PET-MAD-S 1.6 (machine-learned potential) gives Ag2HgGeSeTe3 (Cm) (remark: without LO-TO splitting) a top optical phonon of 238 cm⁻¹.

DFT-PBEsol predicts that Zr4SnC2Se (P-6m2) (remark: without LO-TO splitting) has a top optical phonon of 565 cm⁻¹.

DFT-PBEsol predicts that La2PdAl2 (C2/m) (remark: without LO-TO splitting) has a top optical phonon of 304 cm⁻¹.

DFT-PBEsol predicts that V2RhC (R3m) (remark: without LO-TO splitting) has a top optical phonon of 744 cm⁻¹.

EAM (force field) gives PtAgCu2 (R-3m) (remark: without LO-TO splitting) a top optical phonon of 238 cm⁻¹.

PET-OMAD-S (machine-learned potential) predicts that LaPt2Ga (P6_3/mmc) (remark: without LO-TO splitting) has a top optical phonon of 182 cm⁻¹.

DFT-PBEsol gives AuSnBi2 (Pmmn) (remark: without LO-TO splitting) a top optical phonon of 135 cm⁻¹.

DFT-PBEsol gives Ca3PdIn3Sn2 (P-62m) (remark: without LO-TO splitting) a top optical phonon of 192 cm⁻¹.